Simulation summary

Within r2SCAN+rVV10, SnGeSbTe [No. 166] is found to have a net magnetic moment μ of 0.00 μB/atom.